Calculations on TiSiC2 (R3m) with r²SCAN+rVV10 yield a formation energy of 0.36 eV/atom.